{"formula": "Pt2In2Sn", "sg": "P-3m1, no. 164", "xc": "PET-MAD-S 1.6 (machine-learned potential)", "lowest optical phonon at the zone centre (negative if imaginary) [cm⁻¹]": 47.06}
{"formula": "SrSiF6", "sg": "R-3", "xc": "GGA-PBEsol", "remark": "doubtful: it relaxed to a cell whose proportions differ from the given one's by over 8%", "lowest optical phonon at the zone centre (negative if imaginary) [cm⁻¹]": 54.24, "mean electronic relative permittivity": 1.871, "long-wavelength refractive index (mean over directions)": 1.368, "birefringence (extraordinary less ordinary index)": 0.002}
{"formula": "Na3Sr3AsSb2", "sg": "P-62m", "case": "at 1.5 GPa", "xc": "HSE", "lowest optical phonon at the zone centre (negative if imaginary) [cm⁻¹]": 88.66}
{"formula": "TiWC", "sg": "Pmn21, no. 31", "xc": "GGA-PBEsol", "lowest optical phonon at the zone centre (negative if imaginary) [cm⁻¹]": 131.1}
{"formula": "In5GaP4Sb2", "sg": "C222", "case": "+1% uniaxial strain along [010]", "xc": "MACE-MPA-0 (machine-learned potential)", "lowest optical phonon at the zone centre (negative if imaginary) [cm⁻¹]": 45.77}
{"formula": "CaTi2Pt2", "sg": "I4/mmm, no. 139", "case": "with the lattice vectors of CaZr2Pt2", "xc": "r²SCAN", "lowest optical phonon at the zone centre (negative if imaginary) [cm⁻¹]": 91.87}
{"formula": "Hg3SSe2", "sg": "P3m1, no. 156", "case": "-2.4% uniaxial deformation along [11-20], cell otherwise fixed", "xc": "r²SCAN", "lowest optical phonon at the zone centre (negative if imaginary) [cm⁻¹]": 14.15}
{"formula": "SrIrRh", "sg": "Imma, no. 74", "xc": "MACE-MPA-0 (machine-learned potential)", "lowest optical phonon at the zone centre (negative if imaginary) [cm⁻¹]": 70.70}
{"formula": "Mg2Zn5Se2Te5", "sg": "R3m, no. 160", "xc": "SevenNet-0 (machine-learned potential)", "lowest optical phonon at the zone centre (negative if imaginary) [cm⁻¹]": 21.18}
{"formula": "BeZn3SeTe3", "sg": "Amm2", "xc": "PET-MAD-S 1.6 (machine-learned potential)", "lowest optical phonon at the zone centre (negative if imaginary) [cm⁻¹]": 48.51, "mean lattice thermal conductivity at 300 K [W/(m K)]": 14.78, "mean lattice thermal conductivity at 300 K with a single isotope of each element [W/(m K)]": 15.58}
{"formula": "CaAg4Sb2", "sg": "R-3m", "xc": "MACE-MPA-0 (machine-learned potential)", "lowest optical phonon at the zone centre (negative if imaginary) [cm⁻¹]": 41.74}
{"formula": "Rb2BiSbO4", "sg": "C2, no. 5", "case": "under uniaxial strain of +1.5% in the [100] direction", "xc": "GGA-PBEsol", "lowest optical phonon at the zone centre (negative if imaginary) [cm⁻¹]": 53.50, "mean electronic relative permittivity": 3.915, "long-wavelength refractive index (mean over directions)": 1.979}
{"formula": "IrGaGe", "sg": "F-43m, no. 216", "case": "with the lattice vectors of CoGaGe", "xc": "GGA-PBEsol", "lowest optical phonon at the zone centre (negative if imaginary) [cm⁻¹]": 240.9}
{"formula": "VSn2S3Se3", "sg": "R3, no. 146", "case": "-1.2% equibiaxial strain in (0001)", "xc": "r²SCAN+D3(BJ)", "lowest optical phonon at the zone centre (negative if imaginary) [cm⁻¹]": 55.63}
{"formula": "LaAlSe2", "sg": "P21, no. 4", "xc": "PBE0", "lowest optical phonon at the zone centre (negative if imaginary) [cm⁻¹]": 78.50}
{"formula": "ordered In0.5Al0.5S", "sg": "C2/c, no. 15", "case": "with the lattice vectors of InAlSe2", "xc": "PET-MAD-S 1.6 (machine-learned potential)", "lowest optical phonon at the zone centre (negative if imaginary) [cm⁻¹]": 25.55}